Computed values

formula; space group; case; functional; remark; result; expt.
MnAg3; Pm-3m; -; GGA-PBEsol; not the ground state; formation energy 0.24 eV per atom; -
L12 Ni3Fe; Pm-3m; -; PBEsol+SOC; -; magnetic moment 1.17 μB per atom; saturation moment per atom 1.2 μB (Cu3Au type, ordered, approximate)
orthorhombic TaRu2Co; Pmm2, #25; -; SOGGA; -; density of states within about 0.2 eV of the Fermi level 1.074 states/eV per atom; -
Ag2Cr2SnS6; C2/m; C2/m order with 67% unlike pairs; GGA-PBEsol; -; magnetic moment 0.55 μB per atom; -
monoclinic FeCo3Pd; P2_1/m, #11; -; GGA-PBEsol; -; formation energy 0.05 eV per atom; -
tetragonal Y4TiN5; I4/m, #87; -; GGA-PBEsol; -; formation energy -1.81 eV per atom; -
tetragonal Ce2Se2BrCl; P-4m2, #115; -; GGA-PBEsol; -; magnetic moment 0.32 μB per atom; -
Sc2In2Al3N7; Cm; -0.8% uniaxial strain along [010]; r²SCAN; doubtful; hole mass (harmonic mean over directions) 1.117 m_e; -